Computed values

TASK gives an O vacancy near the interface of amorphous SiO2 on amorphous InGaZnO4 (model 2) (1.2 Å into the amorphous InGaZnO4 from interface 1, at a site bonded to 1 In + 2 Zn) (remark: one site in one model; the glass itself may hold the carrier; the defect moves or rebonds away from this site; a nearby site is lower; not converged with the cell's size; a lower structure may be missing; the same calculation in HSE06 missed its lab check) a transition level above valence band of amorphous InGaZnO4 (+2/0) of 2.16 eV.
TASK predicts that V_O + S near the interface of a-Al2O3 on a-InGaZnO4 (0.6 angstroms inside the Al2O3 (amorphous) from interface 1) (remark: one site in one model; includes a wider rearrangement of the stack; its depth differs with its charge; the same calculation in HSE06 missed its lab check) has a transition level above valence band of amorphous InGaZnO4 (+4/+2) of 0.79 eV.
r2SCAN predicts that O interstitial near the amorphous HfO2/amorphous InGaZnO4 interface (on the a-InGaZnO4 side, 1.4 Å from interface 1, bonds: 1 O at charge +2, 1 Ga and 3 Zn at charge -2) (remark: one site in one model; a metastable level in HSE06; the glass itself may hold the carrier; includes a wider rearrangement of the stack; the defect moves or rebonds away from this site; the same calculation in HSE06 missed its lab check) has a transition level above valence band of amorphous InGaZnO4 (0/-1) of 1.37 eV and a transition level above valence band of amorphous InGaZnO4 (-1/-2) of 1.11 eV.